Calculated properties

gas-phase formation of BBr₂SiHCl₂ and HBr from BBr₃ and SiH₂Cl₂ by silylation by CCSD(T)//ωB97X-D3(BJ) (remark: not checked against measurements) → enthalpy change of the reaction at 298 K 73.8 kJ/mol
wurtzite aluminium nitride (space group #186), point defect Tc_Al, total magnetic moment 1 μB for q = +1 and 0 μB for q = 0 by DFT-r2SCAN → mass-weighted lattice relaxation ΔQ between the +1 and 0 charge states 1.44 amu^½ Å, largest single-atom relaxation between charge states +1 and 0 0.12 Å
perovskite SrTiO₃:Ba,Zr (4 Ba_Sr + 4 Zr_Ti per 8 f.u.), one special quasirandom structure, stress-free, space group P1, pseudo-cubic axes ordered a ≤ b ≤ c by PBEsol on r2SCAN+rVV10 geometries (remark: not checked against measurements) → mean Born dynamical charge of titanium in the a direction 6.10 e, average Z*_bb(Ti) 5.89 e, Born effective charge along c averaged over all Ti ions 5.79 e, mean Born dynamical charge of zirconium in the a direction 6.35 e, average Z*_bb(Zr) 6.33 e, Born effective charge along c averaged over all Zr ions 6.24 e
added Co atom in a-Y₂Si₂O₇, for q = -1, averaged over cells with only the lowest-energy site of each counted by DFT-r2SCAN (remark: a learned potential made the glass) → Bader charge on the Co atom 0.34 e, total magnetisation 2 Bohr magnetons
Al2O3 on Si(001), O atom (bonded to 3 Al at 1.79 to 1.94 Å; 6.4 Å from the defect's centre; 2.8 Å into the amorphous Al2O3 from the interface) at an O vacancy with added 2 H (charge 0; 0.2 Å into the Si from the interface) in a stack by HSE06 ΔSCF (remark: atoms' shifts narrowly missed their lab check; one small model of the interface; includes a wider rearrangement of the stack) → O 1s core-electron binding energy shift (ΔCEBE), zeroed at the interior average of the amorphous Al₂O₃ film without the defect -0.42 eV
m-hafnium dioxide, (Oᵢ–W_Hf) defect complex, charge -1, spin 1/2, about C1 symmetry, nucleus: O with 1 W at 2.05 Å, 2 Hf at 2.06 to 2.09 Å and 1 O at 2.33 Å, 2.05 Å from the atom with the most spin by DD-PBE0 on HSE06 geometries (remark: the sign means little, as η is near 1) → ¹⁷O quadrupolar coupling constant C_Q 3.68 MHz
monoclinic (P21/c) HfO2 with Si on 3.12% of the cation sites and Ce on 3.12% of the cation sites, stress-free, one quasi-random Hf30SiCeO64 cell by HSE06 on r2SCAN+rVV10 geometries (remark: not checked against measurements) → calculated electronic band gap (counting any defect levels) 4.10 eV
zinc-blende cadmium(II) telluride (space group #216), point defect Mo_Cd, total magnetic moment 2 μB for q = +2 and 3 μB for q = +1 by DFT-r2SCAN → mass-weighted lattice relaxation ΔQ between the +2 and +1 charge states 6.18 amu^½ Å, largest single-atom relaxation between charge states +2 and +1 0.23 Å
gaseous RhCl(PF3), name: chloro(trifluorophosphine)rhodium by G0W0@ωB97X-D3(BJ)//ωB97X-D3(BJ) (remark: not checked against measurements; a ground state's spin is unsure) → BE of occupied level 1 (levels counted from the highest, degeneracies grouped) 9.8 eV, BE of occupied level 2 (levels counted from the highest, degeneracies grouped) 10.1 eV, BE of occupied level 3 (levels counted from the highest, degeneracies grouped) 10.3 eV, BE of occupied level 4 (levels counted from the highest, degeneracies grouped) 10.7 eV, BE of occupied level 5 (levels counted from the highest, degeneracies grouped) 11.4 eV, BE of occupied level 6 (levels counted from the highest, degeneracies grouped) 11.7 eV
initially clean Mo(100) surface with N at a coverage of 5.1 × 10¹⁴ cm⁻², recoil ejection of Mo from the surface, one trajectory following a 7.589 eV push of Mo directly away from the surface along its normal, 9 Mo-Mo and 2 Mo-N bonds holding it, 0.44 Å beneath the uppermost atom, 0.79 nm² cell at 0 K by r2SCAN molecular dynamics → restoring force on the molybdenum atom at t = 14.81 fs 3.28 eV/Å, restoring force on the molybdenum atom at t = 28.15 fs 3.01 eV/Å, restoring force on the molybdenum atom at t = 47.8 fs 3.03 eV/Å, restoring force on the molybdenum atom at t = 70.25 fs 2.13 eV/Å, restoring force on the molybdenum atom at t = 98.32 fs 1.19 eV/Å, restoring force on the molybdenum atom at t = 137.62 fs 0.72 eV/Å
gaseous P(NH2)(NHtBu)2, name: aminobis(tert-butylamino)phosphine by G0W0@ωB97X-D3(BJ)//ωB97X-D3(BJ) (remark: not checked against measurements) → BE of occupied level 21 (levels counted from the highest, degeneracies grouped) 22.3 eV, BE of occupied level 22 (levels counted from the highest, degeneracies grouped) 24.2 eV, BE of occupied level 23 (levels counted from the highest, degeneracies grouped) 26.6 eV, BE of occupied level 24 (levels counted from the highest, degeneracies grouped) 27.3 eV, BE of occupied level 25 (levels counted from the highest, degeneracies grouped) 28.1 eV
amorphous In-Ga-Zn-O (In:Ga:Zn = 1:2:1), Zn atom (bonded to 4 O; 2.25 Å from the defect) at an O vacancy with one H 3.9 Å away (charge -1; as H on metal; the missing O was bonded to 1 In and 2 Ga; the metals nearest to the vacant site are In at 1.4 Å, Ga at 1.7 Å, Zn at 2.2 Å, Ga at 2.8 Å and Zn at 3.6 Å) by DFT-r2SCAN (remark: such values missed their lab check; a learned potential made the glass; metals trap two of the electrons, and in HSE06 such forms are almost never as stable as charge +1) → C_Q (e²qQ/h) of ⁶⁷Zn -22.5 MHz, EFG asymmetry parameter η 0.76
aqueous conversion of [Zr(C3H2O4)(OH)(H2O)4]⁺ (distorted pentagonal bipyramidal, singlet, ligand bound by 2 carboxyl O) to [Zr(C3H2O4)(OH)(H2O)5]⁺ (dodecahedral, singlet, ligand bound by 2 carboxyl O), balanced by liquid water; ligand, in any protonation state: malonate by r2SCAN-D4/SMD//B3LYP-D4 with no outer waters (remark: not checked against measurements) → standard Gibbs energy change at 25 °C 14.0 kJ/mol
gas-phase reaction Fe(triaz)2 → Fe(triaz) + triaz, triaz: 1,3-diisopropyltriazenido by a collision-limit estimate on ωB97M-V//PBE0-D3(BJ) (remark: not checked against measurements; a ground state's spin is unsure) → upper limit of log10 k∞ (k∞ in s⁻¹) at 300 °C -17.0
amorphous In-Ga oxide (In:Ga = 1:2), O atom (bonded to 1 In and 2 Ga; 2.98 Å from the defect) at interstitial H (charge -1; as H on metal; nearest metals Ga at 1.7 Å, Ga at 1.9 Å, In at 3.3 Å, Ga at 3.4 Å and Ga at 3.4 Å) by LAK on r2SCAN geometries (remark: such values missed their lab check; a learned potential made the glass; usually not the lowest form at this charge) → ¹⁷O NMR quadrupolar coupling parameter C_Q -3.65 MHz
hexagonal titanium (space group #194), diffusion of interstitial beryllium by DFT-r2SCAN → magnetic moment of the beryllium atom in the minimum-energy configuration 0 Bohr magnetons, relaxation volume in the lowest-energy state 11.1 Å³, minimum Be-Ti distance in the ground state 2.22 Å
Si-doped, O-deficient polar orthorhombic Pca2_1 Hf₀.₅Zr₀.₅O₂ with Si on 6.25% of cation sites and uncompensated vacancies on 1.56% of O sites, zero external stress, one special quasi-random Hf₁₅Zr₁₅Si₂O₆₃ cell, domain-wall-free switching with interchange of the spacer and polar layers by HSE06 on r2SCAN+rVV10 geometries (remark: not checked against measurements) → polarisation switching barrier 31.3 meV per formula unit
alpha-bismuth triselenide, point defect Arᵢ, chemical potentials referenced to the elemental phases by DFT-HSE06 (remark: a lower state may be missing; the guest may have taken a host atom's site; not checked against measurements) → charge-state +2 formation energy (E_F at the VB maximum) 1.90 eV
elementary step SiH₃Cl* → SiH₂Cl* + H* on tetragonal WSi₂(112) (Si termination) with N(CH₃)₂ pre-adsorbed at 4.0 per nm², slab cell with a surface area of 1.24 nm² by rev-vdW-DF2 (remark: this method missed its lab check on clean surfaces' barriers) → forward activation barrier from the adsorbed reactant 0.72 eV, reverse activation energy relative to the separately adsorbed products 1.36 eV, E_TS relative to the gas-phase reactant 0.41 eV
dissociation of adsorbed N₂H₄ into adsorbed NH₂NH and H on CH₂CHCH₂-precovered Ir(211) (1.8 CH₂CHCH₂ per nm²), slab cell with a surface area of 1.09 nm² by RPBE//rev-vdW-DF2 → forward activation barrier from the adsorbed reactant 0.62 eV, reverse activation energy relative to the separately adsorbed products 1.31 eV, transition-state energy relative to that on the clean surface, both referenced to the gas phase 0.50 eV
tetragonal Os₂Al₃ (space group #139), free-standing (101) slab, 3.09 nm thick,, atomic layers: 51, termination: Al on both faces, as-cut spacing to next Al layer: 0.59 Å, temperature: 300 K, transport direction: [1-1-1] by PBEsol on rescaled r2SCAN geometries (remark: not checked against measurements; functionals differ widely on its moments) → ballistic Landauer conductance per unit width at μ − E_F = -0.2 eV 11.0 G₀/nm, ballistic Landauer conductance per unit width at μ − E_F = -0.1 eV 9.30 G₀/nm, ballistic Landauer conductance per unit width at μ − E_F = +0.1 eV 8.25 G₀/nm, ballistic Landauer conductance per unit width at μ − E_F = +0.2 eV 7.26 G₀/nm
cubic ordered Mg₀.₂₅Zn₀.₇₅Se (space group #215), point defect S_Se, ordered alloy, elemental reference states for all atomic chemical potentials by r2SCAN with HSE06 band edges (remark: not checked against measurements) → energy of defect formation with the Fermi level at the gap centre -0.23 eV, thermodynamically stable charge state at E_F = E_VBM + E_g/2 0.00 e
ordered Hf₀.₅Zr₀.₅O₂ (space group #7), (Ta_Hf–N_O) defect complex, polar orthorhombic phase, Hf and Zr in alternate (001) planes, charge +1, spin 1/2, on the O site with 2 Hf and 1 Zr at a mean 2.11 Å, about C1 symmetry, nucleus: O with 1 Ta at 2.15 Å, 2 Zr at 2.17 to 2.31 Å, 1 Hf at 2.18 Å and 1 O at 2.46 Å, 2.63 Å from the atom with the most spin by DFT-HSE06 (remark: this charge is never the stable one) → p-projected spin magnetization within the atom's PAW sphere 0.037 electrons
hexagonal niobium diboride (space group #191), rhodium diffusing by the vacancy mechanism, substitutional on the Nb site, paired with V_Nb by DFT-r2SCAN (remark: this method missed its lab check; the ideal crystal is unstable in this method) → diffusion activation energy at constant vacancy concentration 4.61 eV
cubic carbon (space group #227), point defect Fe_C, charge +1, spin 1/2, about D2d symmetry, nucleus: C with 4 C at 1.51 to 1.55 Å, 2.54 Å from the atom with the most spin, mean of 4 alike by r2SCAN on HSE06 geometries (remark: in a test radical the isotropic part was over 25% off the all-electron value) → ¹³C Fermi contact term a 21.9 MHz, axial component b of the carbon-13 hyperfine tensor (A∥ = a + 2b) 3.08 MHz
amorphous oxide of In and Zn in the atomic ratio 5:1, In atom (bonded to 6 O; 3.29 Å from the defect) at interstitial H (charge -1; as H on metal; nearest metals Zn at 1.8 Å, In at 2.0 Å, In at 3.3 Å, In at 3.3 Å and In at 3.4 Å) by LAK on r2SCAN geometries (remark: such values missed their lab check, which had only other elements; a learned potential made the glass; usually not the lowest form at this charge) → quadrupole coupling constant C_Q of ¹¹⁵In 174 MHz
shorted parallel-plate capacitor made of (0001)-oriented WZ Al₀.₆₇Sc₀.₃₃N and (111)-oriented, titanium-terminated TiN electrodes, 8 cation planes thick, ordered alloy with zigzag chains of the rarer cation, rock-salt TiN strained to fit the film, abrupt single-domain model, polarized from bottom to top, with one N vacancy in the outermost layer at the top interface, one per 55 Å², neutral cell, planes counted from the interface that the polarization points away from by r2SCAN+rVV10 (remark: not checked against measurements; the electrode is strained by up to 5.6%) → N(E_F) in cation plane 1 0.051 per eV per cation, N(E_F) in cation plane 2 0.0069 per eV per cation, N(E_F) in cation plane 3 0.00071 per eV per cation, N(E_F) in cation plane 4 9.9e-05 per eV per cation, N(E_F) in cation plane 5 0.00020 per eV per cation, N(E_F) in cation plane 6 0.00072 per eV per cation
dissociation of adsorbed O₃ into adsorbed O₂ and O on CO-precovered Rh(111) (9.9 CO per nm²), slab cell with a surface area of 1.01 nm² by rev-vdW-DF2 → breaking O–O bond length in the transition state 1.51 Å, imaginary frequency of the transition state (magnitude, rigid slab) 237 cm^-1, net adsorbate charge at the transition state from Bader analysis -0.69 e, ΔZPE‡ (forward) -0.02 eV
rhombohedral barium titanium oxide, point defect Liᵢ, chemical potentials referenced to the elemental phases by DFT-HSE06 (remark: a lower state may be missing; not converged with the cell's size; not checked against measurements) → charge-state 0 formation energy (E_F at the VB maximum) 1.07 eV
bixbyite In2O3 (space group Ia-3), Hg on In's site, on the In site with 6 O neighbours at a mean 2.19 Å, net spin 1 μB at charge 0 and 0 μB at charge -1 by DFT-HSE06 (remark: such values missed their lab check) → Franck–Condon energy E_FC in final charge state 0, from the ground-state geometry of initial charge state -1 0.77 eV, Huang–Rhys factor in charge state 0, starting from the geometry of charge state -1 19, 1D effective phonon energy ħΩ, charge 0, 0/-1 CCD 35 meV, Franck–Condon energy E_FC in final charge state -1, from the ground-state geometry of initial charge state 0 0.89 eV, Huang–Rhys factor in charge state -1, starting from the geometry of charge state 0 23, 1D effective phonon energy ħΩ, charge -1, 0/-1 CCD 35 meV
hydroxyl-covered (0001) face of alpha-Al₂O₃ with 15.3 bridged OH groups/nm², band of the Al-O stretch of OH bonded to two Al (4 modes per cell) at the reacting site after the step O-H* + MoOCl4 → O-MoOCl3* + HCl, 1.4 nm² per periodic cell by r2SCAN+rVV10 (remark: not checked against measurements; the product may have lower forms; less sure, as it couples to atoms that were held) → I_IR per cell (E ⊥ surface) 11 km/mol
CO₂ on the bare GaAs(110) surface, molecular adsorption, coverage 0.74 nm⁻² by RPBE-D3//r2SCAN+rVV10 (remark: the same calculation in r2SCAN+rVV10 missed its lab check) → energy of adsorption, negative when adsorption is favorable -0.21 eV